SiH3(NMe2) adsorbed on fluorinated monoclinic HfO2(001), with 7.6 bridging F per nm², coverage 0.95 per nm², reacted: split into SiC2H8N (on Hf and O) and H (on Hf), 1 Si-H bond opened by r2SCAN+rVV10 (remark: not checked against measurements; one of several forms of this termination; the surface is metastable, as it has a lower form; other products may be lower) -> adsorption energy with surface reaction, referenced to the gas-phase molecule (exothermic negative) -1.36 eV
NH adsorbate on a fluorinated α-Al₂O₃(0001) slab, 15.3 bridging F atoms/nm², coverage 0.73 per nm², reacted: NHF (with F from the surface, on Al) by ωB97M-V//r2SCAN+rVV10 (remark: not checked against measurements; other products may be lower) -> adsorption energy with surface reaction, referenced to the gas-phase molecule (exothermic negative) -0.40 eV
acetic acid adsorbed on bare TiN(111), ending in Ti, coverage 1.08 per nm², reacted: split into C2H3O2 (on Ti) and H (on Ti), 1 O-H bond opened by rev-vdW-DF2 (remark: the same calculation in r2SCAN+rVV10 missed its lab check; other products may be lower) -> adsorption energy with surface reaction, referenced to the gas-phase molecule (exothermic negative) -5.22 eV
HCl on the bare p(2×2)-reconstructed Si(100) surface with buckled dimers, coverage 0.85 per nm², reacted: split into Cl (on Si) and H (on Si), 1 Cl-H bond opened by HSE06-D3//r2SCAN+rVV10 (remark: the same calculation in r2SCAN+rVV10 missed its lab check; other products may be lower) -> adsorption energy with surface reaction, referenced to the gas-phase molecule (exothermic negative) -2.85 eV
N2H4 adsorbed on bare θ-TaN(0001), ending in Ta, coverage 1.12 per nm², reacted: split into 2 × NH2 (on Ta), 1 N-N bond opened by RPBE (remark: the same calculation in r2SCAN+rVV10 missed its lab check; the surface is metastable, as it has a lower form; other products may be lower) -> adsorption energy with surface reaction, referenced to the gas-phase molecule (exothermic negative) -4.51 eV
trimethylgallium adsorbed on clean GaN(101̄0), coverage 1.01 per nm², reacted: split into GaCH3 (on Ga and N) and 2 × CH3 (on Ga), 2 Ga-C bonds opened by rev-vdW-DF2//r2SCAN+rVV10 (remark: not checked against measurements; other products may be lower) -> adsorption energy with surface reaction, referenced to the gas-phase molecule (exothermic negative) -2.44 eV
H₂S over hydroxylated h-La₂O₃(0001) (hexagonal, 10.0 OH per nm²), coverage 0.83 per nm², reacted: split into SH (on La) and H (on O), 1 S-H bond opened by rev-vdW-DF2//r2SCAN+rVV10 (remark: not checked against measurements; one of several forms of this termination; the surface is metastable, as it has a lower form; other products may be lower) -> adsorption energy with surface reaction, referenced to the gas-phase molecule (exothermic negative) -1.14 eV
dicobalt hexacarbonyl tert-butylacetylene adsorbed on bare RuAl(110), coverage 1.00 per nm², reacted: split into Co2C10H9O4 (on Al and Ru), 2 × CO (on Ru) and H (on Ru), 1 C-H and 2 Co-C bonds opened by vdW-DF2 (remark: the same calculation in r2SCAN+rVV10 missed its lab check; other products may be lower) -> adsorption energy with surface reaction, referenced to the gas-phase molecule (exothermic negative) -4.38 eV
SOCl₂/α-cristobalite SiO₂(101), surface groups: 2.4 OSiMe3 nm⁻² + 2.4 OH nm⁻², coverage 0.61 per nm², reacted: CH3SOCl2 (with CH3 from the surface, on Si) by RPBE-D3//r2SCAN+rVV10 (remark: not checked against measurements; one of several forms of this termination; other products may be lower) -> adsorption energy with surface reaction, referenced to the gas-phase molecule (exothermic negative) -0.49 eV
HBr on Ir(111) precovered with 0.25 ML O in fcc sites, (2×2) cell, coverage 0.98 per nm², reacted: split into Br (on Ir) and H (on O), 1 Br-H bond opened by r2SCAN+rVV10 (remark: not checked against measurements; other products may be lower) -> adsorption energy with surface reaction, referenced to the gas-phase molecule (exothermic negative) -1.44 eV
MoO₂Cl₂/freestanding 1L-MoS₂ with V_S in the top S plane at a concentration of 1 per 16 sites of that plane, coverage 0.72 per nm², reacted: split into MoOCl2 (on S) and O (on Mo), 1 Mo-O bond opened by HSE06-D3//r2SCAN+rVV10 (remark: not checked against measurements; other products may be lower) -> adsorption energy with surface reaction, referenced to the gas-phase molecule (exothermic negative) -1.93 eV
1,3-dimethylimidazol-2-ylidene adsorbed on Ru(0001), with a full layer of H in fcc hollows, coverage 0.99 per nm², reacted: C5H9N2 (with H from the surface, unbound) by vdW-DF2 (remark: not checked against measurements; other products may be lower) -> adsorption energy with surface reaction, referenced to the gas-phase molecule (exothermic negative) -1.58 eV
AlMe3 adsorbed on bare amorphous InGaZnO4, coverage 0.86 per nm², reacted: split into AlC2H6 (on O and Zn) and CH3 (on In), 1 Al-C bond opened by rev-vdW-DF2//r2SCAN+rVV10 (remark: not checked against measurements; one small patch, and a learned potential made the glass; counts from the monomer, though the vapour can be largely dimers; other products may be lower) -> adsorption energy with surface reaction, referenced to the gas-phase molecule (exothermic negative) -3.37 eV
ZnEt2 adsorbed on bare wurtzite ZnO(10-10), coverage 0.54 per nm², reacted: split into ZnC2H5 (on O) and C2H5 (on Zn), 1 Zn-C bond opened by RPBE-D3//r2SCAN+rVV10 (remark: not checked against measurements; other products may be lower) -> adsorption energy with surface reaction, referenced to the gas-phase molecule (exothermic negative) -1.75 eV
trisilylamine adsorbed on bare MgO(100), coverage 0.71 per nm², reacted: 2 of its Si on 1 O, its N on 1 Mg, 3 of its H on 1 Mg, rearranged, and in the adsorbate 1 Si-H bond opened and 1 Si-H bond formed by ωB97M-V//r2SCAN+rVV10 (remark: not checked against measurements; other products may be lower) -> adsorption energy with surface reaction, referenced to the gas-phase molecule (exothermic negative) -1.43 eV
NF₃ adsorbed on Cl-terminated Ge(100)-(2×1) with one Cl per dimer atom, coverage 0.78 per nm², reacted: split into NF2 (on Ge) and F (on Ge), 1 F-N bond opened by r2SCAN+rVV10 (remark: not checked against measurements; other products may be lower) -> adsorption energy with surface reaction, referenced to the gas-phase molecule (exothermic negative) -1.43 eV
SiMe3Cl adsorbed on bare bixbyite Y2O3(111), coverage 0.52 per nm², reacted: split into SiC3H9 (on O and Y) and Cl (on Y), 1 Si-Cl bond opened by HSE06-D3//r2SCAN+rVV10 (remark: not checked against measurements; other products may be lower) -> adsorption energy with surface reaction, referenced to the gas-phase molecule (exothermic negative) -3.94 eV
HfCp(NMe2)3 adsorbed on β-Si3N4(0001) with 6.0 OH and 6.0 NH per nm², coverage 0.67 per nm², reacted: HfC11H24N3 (with H from the surface, on O) by HSE06-D3//r2SCAN+rVV10 (remark: not checked against measurements; the surface is metastable, as it has a lower form; other products may be lower) -> adsorption energy with surface reaction, referenced to the gas-phase molecule (exothermic negative) -1.45 eV
In(CH3)3 on bare Pt(111), coverage 0.94 per nm², reacted: split into InCH3 (on Pt) and 2 × CH3 (on Pt), 2 In-C bonds opened by rev-vdW-DF2 (remark: the same calculation in r2SCAN+rVV10 missed its lab check) -> adsorption energy with surface reaction, referenced to the gas-phase molecule (exothermic negative) -3.86 eV
MoOCl₄/RuO₂(110), clean surface, coverage 0.85 per nm², reacted: split into MoOCl3 (on O and Ru) and Cl (on Ru), 1 Mo-Cl bond opened by rev-vdW-DF2 (remark: the same calculation in r2SCAN+rVV10 missed its lab check; other products may be lower) -> adsorption energy with surface reaction, referenced to the gas-phase molecule (exothermic negative) -3.28 eV
SiMe3(OMe) adsorbed on W(110), with half a layer of O in threefold hollows (2×1), coverage 0.88 per nm², reacted: split into SiC3H9 (on O) and CH3O (on W), 1 Si-O bond opened by vdW-DF2 (remark: not checked against measurements; other products may be lower) -> adsorption energy with surface reaction, referenced to the gas-phase molecule (exothermic negative) -0.99 eV
clean (110) surface of molybdenum with adsorbed chlorotrimethylsilane, coverage 0.89 per nm², reacted: split into SiC3H9 (on Mo) and Cl (on Mo), 1 Si-Cl bond opened by r2SCAN+rVV10 (remark: this method missed its lab check; other products may be lower) -> adsorption energy with surface reaction, referenced to the gas-phase molecule (exothermic negative) -2.64 eV
F₂ on the bare (101) surface of anatase TiO₂, coverage 0.86 per nm², reacted: split into 2 × F (on Ti), 1 F-F bond opened by rev-vdW-DF2//r2SCAN+rVV10 (remark: not checked against measurements; other products may be lower) -> adsorption energy with surface reaction, referenced to the gas-phase molecule (exothermic negative) -3.28 eV
O₃/In₀.₅Ga₀.₅As(110), clean surface, coverage 0.69 per nm², reacted: split into O2 (on As and Ga) and O (on As and Ga), 1 O-O bond opened by rev-vdW-DF2//r2SCAN+rVV10 (remark: the same calculation in r2SCAN+rVV10 missed its lab check; the alloy is an ordered stand-in; other products may be lower) -> adsorption energy with surface reaction, referenced to the gas-phase molecule (exothermic negative) -4.39 eV
Zr(NMe2)4 adsorbed on bare monoclinic ZrO2(-111), coverage 0.75 per nm², reacted: split into ZrC6H18N3 (on O and Zr) and C2H6N (on Zr), 1 Zr-N bond opened by RPBE-D3//r2SCAN+rVV10 (remark: not checked against measurements; other products may be lower) -> adsorption energy with surface reaction, referenced to the gas-phase molecule (exothermic negative) -3.17 eV
H₂S on the fluorinated (111) surface of bixbyite In₂O₃ carrying 3.4 bridging F atoms per nm², coverage 0.56 per nm², reacted: split into SH (on In) and H (on O), 1 S-H bond opened by HSE06-D3//r2SCAN+rVV10 (remark: not checked against measurements; other products may be lower) -> adsorption energy with surface reaction, referenced to the gas-phase molecule (exothermic negative) -1.18 eV
BI₃/Cu(111), clean surface, coverage 1.14 per nm², reacted: split into BI (on Cu) and 2 × I (on Cu), 2 B-I bonds opened by rev-vdW-DF2 (remark: the same calculation in r2SCAN+rVV10 missed its lab check; other products may be lower) -> adsorption energy with surface reaction, referenced to the gas-phase molecule (exothermic negative) -2.99 eV
SiH₃ on H-terminated Si₀.₅Ge₀.₅(100)-(2×1), with one H per dimer atom, coverage 0.82 per nm², reacted: SiH4 (with H from the surface, unbound) by r2SCAN+rVV10 (remark: not checked against measurements; one random arrangement of the alloy; other products may be lower) -> adsorption energy with surface reaction, referenced to the gas-phase molecule (exothermic negative) -1.03 eV
ZrCl4 adsorbed on hydroxylated β-Ga2O3(010), with 5.8 terminal OH and 5.8 bridging OH per nm², coverage 0.73 per nm², reacted: split into ZrCl3 (on Ga and O) and Cl (on Ga), 1 Zr-Cl bond opened by RPBE-D3//r2SCAN+rVV10 (remark: not checked against measurements; other products may be lower) -> adsorption energy with surface reaction, referenced to the gas-phase molecule (exothermic negative) -1.79 eV
SiH₂I₂ on the bare (010) surface of orthorhombic NiSi (Pnma, b the shortest lattice parameter), coverage 0.89 per nm², reacted: split into SiH2 (on Ni and Si), I (on Ni) and I (on Si), 2 I-Si bonds opened by vdW-DF2 (remark: not checked against measurements; the thin slab distorts; the surface is metastable, as it has a lower form; other products may be lower) -> adsorption energy with surface reaction, referenced to the gas-phase molecule (exothermic negative) -1.68 eV
AlMe2Cl on the clean (0001) surface of rhenium, coverage 0.95 per nm², reacted: split into AlC2H6 (on Re) and Cl (on Re), 1 Al-Cl bond opened by rev-vdW-DF2 (remark: the same calculation in r2SCAN+rVV10 missed its lab check; counts from the monomer, though the vapour can be largely dimers; other products may be lower) -> adsorption energy with surface reaction, referenced to the gas-phase molecule (exothermic negative) -2.02 eV
Pt(MeCp)Me3 adsorbed on bare C54-TiSi2(001), coverage 0.64 per nm², reacted: split into PtC3H9 (on Si and Ti) and C6H7 (on Ti), 5 Pt-C bonds opened by optB88-vdW (remark: not checked against measurements; the thin slab distorts; the surface is metastable, as it has a lower form; other products may be lower) -> adsorption energy with surface reaction, referenced to the gas-phase molecule (exothermic negative) -4.90 eV